Simulation summary

Formula; System; Method; Remark; Result
low-density amorphous InGaZnO4 (5.53 g/cm³); O atom (neighbours In at 2.09 Å (which has 5 O), In at 2.21 Å (6 O), In at 2.22 Å (6 O), In at 2.45 Å (6 O)), no defects, quench #2, broadening = 1 eV, energy calibrated to expt. ZnO peak; r2SCAN with half a core hole; "such values missed their lab check; a learned potential made the glass"; "O K-edge XANES onset energy at σ = 0.25 Mb 530.98 eV; centre of gravity of the oxygen K-edge X-ray absorption spectrum over 528–548 eV 538.23 eV; photon energy of the 1st of 2 absorption maxima at the oxygen K edge 532.8 eV; O K-edge absorption peak energy (2nd of 2 peaks) 538.2 eV"
a-In2O3; "O atom (neighbours In at 2.07 Å (which has 4 O), In at 2.13 Å (4 O), In at 2.26 Å (5 O), In at 2.29 Å (5 O); 3.95 Å from the defect) at an O vacancy (charge +2; the missing O was bonded to 4 In; nearest metals In at 2.2 Å, In at 2.3 Å, In at 2.3 Å, In at 2.7 Å and In at 3.6 Å), broadening = 1 eV, energy calibrated to expt. ZnO peak"; r2SCAN with half a core hole; "such values missed their lab check; a learned potential made the glass; includes a lasting rearrangement of the glass"; "O K-edge XANES onset energy at σ = 0.25 Mb 531.55 eV; centre of gravity of the oxygen K-edge X-ray absorption spectrum over 528–548 eV 538.14 eV; photon energy of the 1st of 2 absorption maxima at the oxygen K edge 533.5 eV; O K-edge absorption peak energy (2nd of 2 peaks) 538.2 eV"
amorphous indium gallium oxide with an atomic In:Ga ratio of 3:1; O atom (neighbours In at 2.11 Å (which has 5 O), In at 2.11 Å (6 O), In at 2.22 Å (6 O)), no defects, quench #4, broadening = 1 eV, energy calibrated to expt. ZnO peak; r2SCAN with half a core hole; "such values missed their lab check; a learned potential made the glass"; "O K-edge XANES onset energy at σ = 0.25 Mb 531.12 eV; centre of gravity of the oxygen K-edge X-ray absorption spectrum over 528–548 eV 537.78 eV; photon energy of the 1st of 2 absorption maxima at the oxygen K edge 533.4 eV; O K-edge absorption peak energy (2nd of 2 peaks) 539.0 eV"
a-Ga2O3; "O atom (neighbours Ga at 1.89 Å (which has 5 O), Ga at 2.05 Å (5 O), Ga at 2.07 Å (4 O), Ga at 2.16 Å (5 O); 3.45 Å from the defect) at an O vacancy (charge +2; the missing O was bonded to 3 Ga; nearest metals Ga at 2.4 Å, Ga at 2.5 Å, Ga at 2.6 Å, Ga at 3.5 Å and Ga at 3.5 Å), broadening = 1 eV, energy calibrated to expt. ZnO peak"; r2SCAN with half a core hole; "such values missed their lab check; a learned potential made the glass; includes a lasting rearrangement of the glass"; "O K-edge XANES onset energy at σ = 0.25 Mb 532.07 eV; centre of gravity of the oxygen K-edge X-ray absorption spectrum over 528–548 eV 539.28 eV; photon energy of the 1st of 3 absorption maxima at the oxygen K edge 534.3 eV; O K-edge absorption peak energy (2nd of 3 peaks) 537.1 eV; O K-edge XAS peak energy E_peak (3rd of 3) 541.2 eV"
amorphous In-Zn oxide (In:Zn = 1:3); O atom (neighbours Zn at 2.00 Å (which has 4 O), Zn at 2.02 Å (4 O), Zn at 2.13 Å (4 O), In at 2.16 Å (5 O)), defect-free, quenched sample 1, 1 eV broadening, energy scale calibrated to ZnO's measured peak; r2SCAN with half a core hole; "such values missed their lab check; a learned potential made the glass"; "O K-edge XANES onset energy at σ = 0.25 Mb 531.70 eV; centre of gravity of the oxygen K-edge X-ray absorption spectrum over 528–548 eV 538.45 eV; photon energy of the 1st of 3 absorption maxima at the oxygen K edge 533.6 eV; O K-edge absorption peak energy (2nd of 3 peaks) 535.5 eV; O K-edge XAS peak energy E_peak (3rd of 3) 538.1 eV"
amorphous oxide with a metal composition of In:Ga:Zn = 2:1:2; "O atom (neighbours Ga at 1.83 Å (which has 4 O), Ga at 1.95 Å (5 O), In at 2.21 Å (6 O); 3.92 Å from the defect) at an O vacancy (charge 0; the missing O was bonded to 2 In, 1 Ga and 1 Zn; nearest metals Zn at 1.5 Å, In at 1.9 Å, Ga at 2.5 Å, In at 2.6 Å and Zn at 3.1 Å), broadening = 1 eV, energy calibrated to expt. ZnO peak"; r2SCAN with a full core hole; "such values missed their lab check; a learned potential made the glass"; "O K-edge XANES onset energy at σ = 0.25 Mb 532.39 eV; centre of gravity of the oxygen K-edge X-ray absorption spectrum over 528–548 eV 538.75 eV; photon energy of the 1st of 2 absorption maxima at the oxygen K edge 534.4 eV; O K-edge absorption peak energy (2nd of 2 peaks) 537.3 eV"
amorphous oxide with a metal composition of In:Ga:Zn = 1:2:1; O atom (neighbours Ga at 1.77 Å (which has 4 O), Zn at 2.01 Å (5 O), In at 2.06 Å (6 O)), no defects, quench #4, broadening = 1 eV, energy calibrated to expt. ZnO peak; LAK with a full core hole on r2SCAN geometries; "such values missed their lab check; a learned potential made the glass"; "O K-edge XANES onset energy at σ = 0.25 Mb 531.94 eV; centre of gravity of the oxygen K-edge X-ray absorption spectrum over 528–548 eV 538.53 eV; photon energy of the 1st of 3 absorption maxima at the oxygen K edge 535.1 eV; O K-edge absorption peak energy (2nd of 3 peaks) 539.2 eV; O K-edge XAS peak energy E_peak (3rd of 3) 542.4 eV"
amorphous oxide with a metal composition of In:Ga:Zn = 5:1:6; O atom (neighbours Ga at 1.88 Å (which has 4 O), Zn at 2.02 Å (4 O), In at 2.15 Å (6 O), Zn at 2.19 Å (5 O)), no defects, quench #2, broadening = 1 eV, energy calibrated to expt. ZnO peak; r2SCAN with half a core hole; "such values missed their lab check; a learned potential made the glass"; "O K-edge XANES onset energy at σ = 0.25 Mb 532.24 eV; centre of gravity of the oxygen K-edge X-ray absorption spectrum over 528–548 eV 538.70 eV; photon energy of the 1st of 2 absorption maxima at the oxygen K edge 535.1 eV; O K-edge absorption peak energy (2nd of 2 peaks) 538.7 eV"
amorphous In-Ga-Zn oxide (In:Ga:Zn = 1:1:4); O atom (neighbours Zn at 1.94 Å (which has 4 O), Zn at 1.97 Å (4 O), Zn at 2.13 Å (4 O), In at 2.13 Å (6 O)), defect-free, quenched sample 1, 1 eV broadening, energy scale calibrated to ZnO's measured peak; r2SCAN with a full core hole; "such values missed their lab check; a learned potential made the glass"; "O K-edge XANES onset energy at σ = 0.25 Mb 531.88 eV; centre of gravity of the oxygen K-edge X-ray absorption spectrum over 528–548 eV 538.38 eV; photon energy of the 1st of 3 absorption maxima at the oxygen K edge 533.9 eV; O K-edge absorption peak energy (2nd of 3 peaks) 537.5 eV; O K-edge XAS peak energy E_peak (3rd of 3) 543.6 eV"
amorphous oxide with a metal composition of In:Ga:Zn = 1:3:6; O atom (neighbours Zn at 1.93 Å (which has 4 O), Zn at 2.02 Å (5 O), Zn at 2.05 Å (4 O), In at 2.12 Å (5 O)), no defects, quench #3, broadening = 1 eV, energy calibrated to expt. ZnO peak; r2SCAN with a full core hole; "such values missed their lab check; a learned potential made the glass"; "O K-edge XANES onset energy at σ = 0.25 Mb 531.86 eV; centre of gravity of the oxygen K-edge X-ray absorption spectrum over 528–548 eV 538.76 eV; photon energy of the 1st of 3 absorption maxima at the oxygen K edge 534.5 eV; O K-edge absorption peak energy (2nd of 3 peaks) 538.2 eV; O K-edge XAS peak energy E_peak (3rd of 3) 541.5 eV"
amorphous In-Ga-Zn oxide (In:Ga:Zn = 10:1:1); O atom (neighbours Ga at 1.85 Å (which has 4 O), In at 2.10 Å (6 O), In at 2.18 Å (6 O)), defect-free, quenched sample 2, 1 eV broadening, energy scale calibrated to ZnO's measured peak; r2SCAN with a full core hole; "such values missed their lab check; a learned potential made the glass"; "O K-edge XANES onset energy at σ = 0.25 Mb 531.95 eV; centre of gravity of the oxygen K-edge X-ray absorption spectrum over 528–548 eV 538.43 eV; photon energy of the 1st of 4 absorption maxima at the oxygen K edge 533.7 eV; O K-edge absorption peak energy (2nd of 4 peaks) 536.9 eV; O K-edge XAS peak energy E_peak (3rd of 4) 540.8 eV; E_peak (O K-edge XAS, peak 4 of 4) 545.4 eV"
amorphous oxide with a metal composition of In:Ga:Zn = 4:2:3; O atom (neighbours Ga at 1.86 Å (which has 4 O), In at 2.10 Å (6 O), In at 2.11 Å (6 O)), defect-free quenched model 3 in its rearranged, lower-energy state, convolved with a 1 eV broadening function, energy axis calibrated on the observed ZnO peak; r2SCAN with a full core hole; "such values missed their lab check; a learned potential made the glass"; "O K-edge XANES onset energy at σ = 0.25 Mb 531.66 eV; centre of gravity of the oxygen K-edge X-ray absorption spectrum over 528–548 eV 538.36 eV; photon energy of the 1st of 3 absorption maxima at the oxygen K edge 533.5 eV; O K-edge absorption peak energy (2nd of 3 peaks) 537.1 eV; O K-edge XAS peak energy E_peak (3rd of 3) 538.9 eV"
amorphous oxide with a metal composition of In:Ga:Zn = 1:1:2; O atom (neighbours Ga at 1.82 Å (which has 4 O), Zn at 1.93 Å (4 O), In at 2.29 Å (6 O)), no defects, quench #4, broadening = 1 eV, energy calibrated to expt. ZnO peak; LAK with a full core hole on r2SCAN geometries; "such values missed their lab check; a learned potential made the glass"; "O K-edge XANES onset energy at σ = 0.25 Mb 531.57 eV; centre of gravity of the oxygen K-edge X-ray absorption spectrum over 528–548 eV 538.19 eV; photon energy of the 1st of 2 absorption maxima at the oxygen K edge 534.2 eV; O K-edge absorption peak energy (2nd of 2 peaks) 545.5 eV"
amorphous oxide with a metal composition of In:Ga:Zn = 2:2:1; "O atom (of a hydroxyl; neighbours Ga at 1.96 Å (which has 5 O), In at 2.37 Å (5 O), In at 2.40 Å (6 O); H at 0.976 Å; 0.98 Å from the defect) at interstitial H (charge +1; as a hydroxyl; nearest metals Ga at 2.4 Å, In at 2.6 Å, In at 2.7 Å, In at 3.0 Å and Ga at 3.3 Å), broadening = 1 eV, energy calibrated to expt. ZnO peak"; r2SCAN with a full core hole; "such values missed their lab check; a learned potential made the glass; includes a lasting rearrangement of the glass"; "O K-edge XANES onset energy at σ = 0.25 Mb 533.56 eV; centre of gravity of the oxygen K-edge X-ray absorption spectrum over 528–548 eV 539.33 eV; photon energy of the 1st of 3 absorption maxima at the oxygen K edge 536.5 eV; O K-edge absorption peak energy (2nd of 3 peaks) 540.3 eV; O K-edge XAS peak energy E_peak (3rd of 3) 546.0 eV"
amorphous In-Ga-Zn oxide (In:Ga:Zn = 5:1:3); "O atom (neighbours In at 2.04 Å (which has 5 O), In at 2.04 Å (5 O), In at 2.13 Å (6 O); 2.35 Å from the defect) at an O vacancy (charge +2; the missing O was bonded to 3 In and 1 Zn; nearest metals In at 2.3 Å, In at 2.7 Å, Zn at 2.7 Å, In at 2.8 Å and In at 3.4 Å), 1 eV broadening, energy scale calibrated to ZnO's measured peak"; r2SCAN with a full core hole; "such values missed their lab check; a learned potential made the glass; includes a lasting rearrangement of the glass"; "O K-edge XANES onset energy at σ = 0.25 Mb 531.20 eV; centre of gravity of the oxygen K-edge X-ray absorption spectrum over 528–548 eV 538.59 eV; photon energy of the 1st of 3 absorption maxima at the oxygen K edge 533.4 eV; O K-edge absorption peak energy (2nd of 3 peaks) 538.9 eV; O K-edge XAS peak energy E_peak (3rd of 3) 545.5 eV"